Calculated properties

Compound & Space group & Case & Functional & Remark & Result \\
\hline
Nb2CSe2 & P-3m1 & - & LDA & - & density of states within about 0.4 eV of the Fermi level 0.223 states/eV per atom \\
Y5Ir3 & Cc & - & OFR2 & - & density of states within about 0.4 eV of the Fermi level 0.705 states/eV per atom \\
Hf₃Zr₂N₅ & Cm & - & r²SCAN-L & - & density of states within about 0.4 eV of the Fermi level 0.325 states/eV per atom \\
Fe₃Co₂PtNi₆ & Pmm2 & - & PBEsol & - & density of states within about 0.4 eV of the Fermi level 0.815 states/eV per atom; spin polarisation near the Fermi level -46.15 %; largest spin moment on one atom 2.827 μB \\
Ti₃Mo₃Ge₂Si & P31m & - & r²SCAN+rVV10 & - & density of states within about 0.4 eV of the Fermi level 0.732 states/eV per atom \\
NbPt₂ & Immm & Sb incorporated on the Pt sublattice, 1 in 18 & r²SCAN+SOC & - & density of states within about 0.4 eV of the Fermi level 0.505 states/eV per atom \\
Zr3Fe3NiGe2 & P31m & Al substituting for Ge, 1 in 6 & HISS & - & density of states within about 0.4 eV of the Fermi level 0.340 states/eV per atom; spin polarisation near the Fermi level -2.71 %; net spin moment of the cell 25.98 μB; largest spin moment on one atom 3.175 μB \\
Y₂PdGe₂ & P4/mbm & neutral Pd antisite on the Ge site, 30-atom cell & PBEsol & - & density of states within about 0.4 eV of the Fermi level 0.584 states/eV per atom \\
Ni₂Se₃ & R3̄c & neutral vacant Se site, 30-atom cell & r2SCAN & - & density of states within about 0.4 eV of the Fermi level 0.603 states/eV per atom \\
Sr₂Ti₂As₂OF₂ & I4/mmm & Mn incorporated on the Ti sublattice, 12.5% Mn & r2SCAN & - & density of states within about 0.4 eV of the Fermi level 0.243 states/eV per atom; spin polarisation near the Fermi level -23.75 %; net spin moment of the cell 1.895 μB; largest spin moment on one atom 3.817 μB \\
Sr₃TiRuO₇ & I4mm & neutral vacant O site (next to 2 Ru), 48-atom cell & HSE06 & doubtful: the cells may differ in a second way, such as a distortion that only some of them made, so their differences needn't come from the stated change & density of states within about 0.4 eV of the Fermi level 0.014 states/eV per atom \\
Mg₄La₂IrCu & Amm2 & - & HSE06 & - & density of states within about 0.4 eV of the Fermi level 0.475 states/eV per atom \\
IrCo₅Al₂ & Amm2 & neutral Al antisite on the Ir site, 32-atom cell & r²SCAN+rVV10 & - & density of states within about 0.4 eV of the Fermi level 0.845 states/eV per atom; spin polarisation near the Fermi level -63.63 %; net spin moment of the cell 31.38 μB; largest spin moment on one atom 1.732 μB \\
Y₂MnSi₂ & C2/m & neutral vacant Si site (next to 3 Mn, 1 Si and 5 Y), 30-atom cell & r2SCAN & - & density of states within about 0.4 eV of the Fermi level 0.483 states/eV per atom; spin polarisation near the Fermi level 5.50 %; net spin moment of the cell 0.126 μB; largest spin moment on one atom 3.873 μB \\
Fe₃Ge & Pm3̄m & Re incorporated on the Fe sublattice, 4.17% Re & HISS & - & density of states within about 0.4 eV of the Fermi level 0.314 states/eV per atom; spin polarisation near the Fermi level -8.07 %; net spin moment of the cell 67.8 μB; largest spin moment on one atom 3.186 μB \\
Ni2GaO4 & I41/amd & Fe substituting for Ga, 1 in 4 & r²SCAN+rVV10 & - & density of states within about 0.4 eV of the Fermi level 0.429 states/eV per atom; spin polarisation near the Fermi level 96.53 %; net spin moment of the cell 17 μB; largest spin moment on one atom 3.749 μB \\